{"formula": "tetragonal Er2Mg2Ru", "sg": "I4/mmm, tetragonal", "xc": "r²SCAN", "interband ε2 (3 eV)": 9.9, "interband ε2 (5 eV)": 6.6}
{"formula": "triclinic BaSnVF6", "sg": "P1, triclinic", "xc": "r2SCAN+U", "mean electron effective mass [electron masses]": 1.30}
{"formula": "triclinic Ba2AlS4", "sg": "P-1, triclinic", "xc": "r2SCAN+rVV10", "gap slope with pressure [meV/GPa]": -37.5, "calculated gap slope with log volume [eV]": 1.54, "calculated least direct gap slope with log volume [eV]": 1.57, "hydrostatic bulk modulus [GPa]": 41.0}
{"formula": "LiO2", "sg": "Immm", "xc": "r²SCAN", "colour CIELAB (L*)": 59, "colour CIELAB (a*)": -1, "colour CIELAB (b*)": -2, "colour CIELAB (C*)": 2}